Calculated properties

DFT-LDA run on Ca4AuSnN2 (110) in No. 38, 7.1 Å film finished: surface energy = 1.3 J/m2